amorphous TiO2 with 4.1 OH per nm², (cyclopentadienyl)tris(dimethylamido)hafnium adsorbed, 1.46 nm² cell
functional: r2SCAN+rVV10
remark: not checked against measurements; one patch of a glass that a learned potential made; the adsorbed molecule has a nearly broken bond
energy change on adsorption of the intact molecule (negative if bound): -1.87 eV

intermediate in the gas-phase ligand-exchange reaction TiCl4 + AlH3 → TiHCl3 + AlH2Cl, singlet, with both the old and the new bonds
functional: ωB97X-D3(BJ)
Ti–Cl separation for the bond that undergoes scission in the reaction: 2.37 Å
Mayer bond order for the titanium–chlorine bond that undergoes cleavage in the reaction: 0.69
Al–H separation for the bond that undergoes scission in the reaction: 1.67 Å
Mayer bond order for the aluminum–hydrogen bond that undergoes cleavage in the reaction: 0.46
Ti–H distance (bond formed in the reaction): 1.85 Å
Ti-H Mayer bond order (bond formed by the reaction): 0.48